Task: estimate the HSE06 result for Li$_{2}$PbSnBr$_{6}$ (R3, no. 146).
Answer: calculated band gap 3.9 eV

Q: What does r²SCAN give for Sc$_{2}$MgNi$_{2}$ (P4/mbm, no. 127)?
A: The volume is 17 Å³ per atom.

Q: What does r²SCAN give for Na4PbCe3S8 (R-3m, rhombohedral)?
A: The formation energy is -1.8 eV per atom.

Q: What does r²SCAN give for Sc$_{3}$AgAl$_{2}$ (P4/mmm, no. 123)?
A: The elastic constant (C11) is 115 GPa, the elastic constant (C12) is 52.1 GPa, the elastic constant (C13) is 79.0 GPa, the elastic constant (C33) is 95.0 GPa, the elastic constant (C44) is 76.4 GPa and the elastic constant (C66) is 67.8 GPa.

Task: estimate the r²SCAN result for Li$_{4}$(O$_{2}$)$_{9}$ (P2$_{1}$/c, no. 14).
Answer: elastic constant (C44) 6.2 GPa, elastic constant (C55) 6.4 GPa, elastic constant (C66) 1.6 GPa, elastic constant (C15) -0.8 GPa, elastic constant (C25) -0.7 GPa and elastic constant (C35) -0.4 GPa

Task: estimate the r²SCAN result for Ca$_{2}$Cu$_{5}$Si$_{3}$ (Ibam, no. 72).
Answer: interband ε2 (3 eV) 7.4 and interband ε2 (5 eV) 7.0

Task: estimate the r²SCAN result for ZrTiGa2 (P4/mmm).
Answer: quadrupole coupling size (Ti) 12.9 MHz, highest NQR line (Ti) 2.74 MHz, field gradient Vzz (Ga) -9.55 ×10²¹ V/m², field gradient's asymmetry (Ga) 0.20, quadrupole coupling size (Ga) 39.5 MHz and highest NQR line (Ga) 19.9 MHz

Q: What does r²SCAN give for Ce$_{2}$Zn$_{5}$Pb (Cmcm, no. 63)?
A: The nearest neighbours (Zn–Zn) is 2.54 Å, the nearest neighbours (Zn–Pb) is 2.72 Å and the nearest neighbours (Ce–Zn) is 3.09 Å.

Task: estimate the r²SCAN result for Sc$_{3}$CrC$_{4}$ (Immm, no. 71).
Answer: mean Bader charge (Sc) 1.65 e, mean Bader charge (Cr) 0.62 e and mean Bader charge (C) -1.39 e

Q: What does r²SCAN give for MnAsS (P2$_{1}$/c, no. 14)?
A: The plasma frequency is 1.76 eV, the rms Fermi velocity is 2.65 ×10⁵ m/s, the resistivity times mean free path is 45.0 ×10⁻¹⁶ Ω m², the lowest plasma frequency is 1.24 eV, the highest plasma frequency is 2.11 eV and the resistivity times mean free path along best axis is 30.3 ×10⁻¹⁶ Ω m².

Q: What does r²SCAN give for KIr$_{2}$As$_{2}$ (I4/mmm, no. 139)?
A: The electrons per atom (filled shells, As 4p) is 3.6 and the band centre from the Fermi level (filled shells, As 4p) is -4.77 eV.

Q: What does r2SCAN+rVV10 give for BaAcAgS$_{3}$ (Cmcm, no. 63)?
A: The electron density of states mass is 0.76 m_e, the effective density of conduction states at 300 K is 1.6e+19 per cm³, the distance to the next conduction band is 0.40 eV, the hole mass is 1.5 m_e, the hole density of states mass is 2.1 m_e and the effective density of valence states at 300 K is 7.6e+19 per cm³.

Q: What does r²SCAN give for Nb$_{3}$VC$_{2}$P$_{2}$ (P3m1, no. 156)?
A: The colour CIELAB (L*) is 76, the colour CIELAB (a*) is 1, the colour CIELAB (b*) is 2 and the colour CIELAB (C*) is 3.

Task: estimate the r2SCAN+U result for BaSrNiF6 (P-31c).
Answer: mean spins with what they induce (Ni) 2 μB

Task: estimate the r²SCAN result for V$_{6}$IrAl (Amm2, no. 38).
Answer: interband ε2 (3 eV) 27 and interband ε2 (5 eV) 9.6

Task: estimate the r2SCAN+rVV10 result for Au$_{5}$Bi$_{6}$ (C2/m, no. 12).
Answer: absorption of a small sphere in water (400 to 700 nm) 10 μm²/μm³ and absorption of a small sphere in water (700 to 1350 nm) 2.6 μm²/μm³

Task: estimate the r²SCAN result for ScZrPSe (R3m, no. 160).
Answer: nearest neighbours (Zr–P) 2.57 Å, nearest neighbours (Sc–P) 2.58 Å and nearest neighbours (Zr–Se) 2.82 Å

Task: estimate the r2SCAN+rVV10 result for C$_{7}$H$_{8}$AuBrN$_{2}$ (P$\bar{1}$, no. 2).
Answer: formation energy 0.1 eV per atom

Q: What does r²SCAN give for NbPd5Zn (P4/mmm)?
A: The nearest neighbours (Pd–Zn) is 2.53 Å, the nearest neighbours (Nb–Pd) is 2.74 Å and the nearest neighbours (Pd–Pd) is 2.74 Å.

Task: estimate the r²SCAN result for ZrCrAl$_{5}$ (P4/mmm, no. 123).
Answer: unscreened plasma energy of free electrons 5.02 eV, least unscreened plasma energy over polarisations 4.77 eV, lowest plasmon 16.51 eV, sunlight absorbed by an opaque piece 45 %, daylight through a 10 nm film 27 % and width of hyperbolic range 0.00 eV

Q: What does r²SCAN give for RbCmP$_{4}$O$_{12}$ (C2/c, no. 15)?
A: The formation energy is -2.6 eV per atom.

Task: estimate the r2SCAN+rVV10 shifted to the HSE06 gap result for TlIn$_{5}$Br$_{6}$ (C2/m, no. 12).
Answer: refractive index at long wavelengths 2.43, electronic permittivity 5.92, refractive index at 589 nm 2.73, birefringence at long wavelengths 0.001, birefringence at 589 nm 0.003 and onset of direct absorption at 1 per μm 1.74 eV

Q: What does r2SCAN+U give for CaFeCmO4 (Cmc21)?
A: The nearest neighbours (Fe–O) is 1.95 Å, the nearest neighbours (Ca–O) is 2.24 Å and the nearest neighbours (Cm–O) is 2.24 Å.

Q: What does r²SCAN give for Ag4MnCl6F (F-43m)?
A: The Curie temperature is 192 K, the mean field temperature is 241 K, the Curie Weiss temperature is 241 K and the magnon bandwidth is 42 meV.

Task: estimate the r²SCAN result for Sr2Ca2Ni3C5 (C2/m).
Answer: elastic constant (C11) 131 GPa, elastic constant (C12) 32.1 GPa, elastic constant (C13) 85.9 GPa, elastic constant (C22) 159 GPa, elastic constant (C23) 44.0 GPa and elastic constant (C33) 116 GPa

Q: What does r²SCAN give for BaLa$_{2}$F$_{8}$ (C2/m, no. 12)?
A: The formation energy is -4.4 eV per atom.

Q: What does r2SCAN+rVV10 give for C20H14ClFeNO2 (P-1)?
A: The energy above hull is 272 meV/atom, the cohesive energy is 5.28 eV/atom and the density is 1.69 g/cm³.

Task: estimate the r²SCAN result for BaPtAg (P$\bar{6}$m2, no. 187).
Answer: formation energy -0.5 eV per atom

Q: What does HSE06 give for PbHg$_{2}$S$_{2}$I$_{2}$ (P4/mbm, no. 127)?
A: The calculated least direct gap is 2.39 eV, the calculated band gap with spin-orbit coupling is 1.90 eV and the calculated least direct gap with spin-orbit coupling is 1.90 eV.

Task: estimate the r²SCAN result for Hf$_{3}$NiPd$_{3}$As$_{4}$ (Pm, no. 6).
Answer: plasma frequency 0.96 eV, rms Fermi velocity 2.92 ×10⁵ m/s, resistivity times mean free path 165 ×10⁻¹⁶ Ω m², lowest plasma frequency 0.67 eV, highest plasma frequency 1.14 eV and resistivity times mean free path along best axis 105 ×10⁻¹⁶ Ω m²

Q: What does r2SCAN+U give for SrMnP2O7 (P21/c)?
A: The bulk over shear modulus is 1.82, the longitudinal sound speed is 5.69 km/s, the transverse sound speed is 3.20 km/s, the mean sound speed is 3.56 km/s, the Debye temperature is 449 K and the minimum lattice thermal conductivity is 1.2 W/(m K).

Task: estimate the r2SCAN shifted to the HSE06 gap result for LiAgPuF$_{6}$ (P$\bar{3}$1c, no. 163).
Answer: onset of direct absorption at 1 per μm 3.11 eV, calculated onset above band gap 0.02 eV, onset of direct absorption at 10 per μm 3.31 eV, direct absorption at 589 nm 0.00 per μm and efficiency of an ideal solar cell 0.5 μm thick by direct absorption 3.3 %